Calculations on Zn$_{4}$ZrSb$_{2}$As$_{2}$ (No. 123) (+1.5% equibiaxial strain in (001)) with PET-OMAD-S (machine-learned potential) yield an E(ε) − E(0) of 2.907 meV atom⁻¹ and a mean in-plane stress (negative in compression) of 1.398 GPa.

Calculations on delafossite CuTaN2 (R-3m) (+2.4% biaxial strain in the (0001) plane) with LAK yield an E(ε) − E(0) of 17.64 meV atom⁻¹ and a mean in-plane stress (negative in compression) of 8.962 GPa.

Calculations on zinc-blende InP (F-43m) (+0.5% biaxial strain in the (001) plane) with Vashishta (force field) yield an E(ε) − E(0) of 0.372 meV atom⁻¹ and a mean in-plane stress (negative in compression) of 0.469 GPa.

With WC, we obtain for perovskite CaTiO$_{3}$ (No. 62) (uniaxial strain ∥ [001]: +1%) an E(ε) − E(0) of 0.840 meV atom⁻¹ and a uniaxial stress (tension positive) of 2.432 GPa.